Calculated properties

Crystal	Space group	System	Method	Remark	Result
the gas-phase reaction SiH2Cl2 + NH3 → SiHCl2(NH2) + H2	-	-	transition-state theory on ωB97M-V//PBE0-D3(BJ)	not checked against measurements; the barrier from the reactants' complex may be much higher	base-10 logarithm of the per-molecule reaction rate in s⁻¹ at 200 °C and p(co-reactant) = 100 Pa -13.4; base-10 logarithm of the per-molecule reaction rate in s⁻¹ at 300 °C and p(co-reactant) = 100 Pa -10.6; base-10 logarithm of the per-molecule reaction rate in s⁻¹ at 400 °C and p(co-reactant) = 100 Pa -8.5
reaction of H3PO4 with Zr(OH)3–OZr(OH)3 (model compound for ZrO2) that cleaves the Zr–O linkage in aqueous solution	-	explicit solvation by 3 further H2O, 1 mol dm⁻³ etchant, mechanism in which the metal first coordinates the new ligand	ωB97M-V/SMD//B3LYP-D4	this method missed its lab check; no saddle was found, so a constrained structure stands in for it; includes the metal's uptake of water; the metal may hold too few waters; forms with a further bridge, which can be much lower, were left out	free energy of the Zr–O bond-breaking transition state TS4 relative to the isolated reactants at 25 °C -68.4 kJ mol⁻¹
bare ruthenium(0001)	-	reaction Ru(tmm)(CO)3 → Ru(tmm)(CO)2* + CO* (Ru(tmm)(CO)3 = tricarbonyl(trimethylenemethane)ruthenium) at a full inhibitor layer of 1-hexyne (bound by BuCCH → C6H9* + ½ H2; 6.3 per nm²), 1.57 nm² surface unit cell	rev-vdW-DF2//r²SCAN+rVV10	not checked against measurements; from a constrained structure, not a true saddle	ΔE‡ relative to the separated reactants 7.90 eV; surface reaction barrier starting from the adsorbed state 8.21 eV; inhibitor-induced shift in transition-state energy (inhibited minus uninhibited surface, each at its best site) 11.24 eV
monoclinic HfO2	P21/c	Mg on Hf's site next to interstitial H, in its lowest form at each charge	r2SCAN	the pair may not be bound; not checked against measurements	lowest principal value of the force dipole tensor at defect charge q = -3, Fermi level at the top of the valence band (positive when it dilates the crystal) -1.4 eV; median eigenvalue of Pij for q = -3 and EF = Ev (positive = lattice expansion) 5.1 eV; maximum eigenvalue of the elastic dipole tensor Pij for q = -3 and EF = E_VBM (positive = expansive) 18.9 eV